{"formula": "HP2-SiS2", "case": "substitutional Au on the Si site (Au_Si) (site 3 of 3), 1 out of 12", "xc": "r2SCAN", "net spin moment of the cell [μB]": 1, "largest spin moment on one atom [μB]": 0.211}
{"formula": "NbRhNi4", "sg": "No. 216", "case": "neutral Nb vacancy defect (Vac_Nb), periodic cell with 24 atoms", "xc": "r2SCAN", "remark": "doubtful: two programs disagree under PBEsol", "net spin moment of the cell [μB]": 9.161}
{"formula": "Cu2InAlS2Se2", "sg": "C2", "case": "As substituting for Se, 1 in 10", "xc": "PBEsol", "remark": "doubtful", "net spin moment of the cell [μB]": 0.439, "largest spin moment on one atom [μB]": 0.057}
{"formula": "CuGaBr4", "sg": "I-4", "case": "Te substituting for Br, 1 in 20", "xc": "LDA", "net spin moment of the cell [μB]": 1, "largest spin moment on one atom [μB]": 0.641}
{"formula": "3R β-CuCNS", "sg": "No. 160", "case": "substitutional W on the Cu site (W_Cu), 1 out of 8", "xc": "AM05", "remark": "doubtful: the moment doesn't fit the electron count, so bands are partly filled on this k-mesh", "net spin moment of the cell [μB]": 0.790, "largest spin moment on one atom [μB]": 0.337}
{"formula": "Cd3PI3", "sg": "No. 6", "case": "substitutional Ga on the Cd site (Ga_Cd) (site 2 of 3), 1 out of 12", "xc": "r2SCAN", "net spin moment of the cell [μB]": 1, "largest spin moment on one atom [μB]": 0.246}
{"formula": "Ga4As3Sb", "sg": "No. 25", "case": "neutral As vacancy defect (Vac_As) (site 2 of 2), periodic cell with 32 atoms", "xc": "r²SCAN+D4", "net spin moment of the cell [μB]": 0.934, "largest spin moment on one atom [μB]": 0.090}
{"formula": "RbCuO2", "sg": "No. 15", "case": "substitutional Ba on the Rb site (Ba_Rb), 1 out of 8", "xc": "r²SCAN+D3(BJ)-ATM", "net spin moment of the cell [μB]": 1, "largest spin moment on one atom [μB]": 0.285}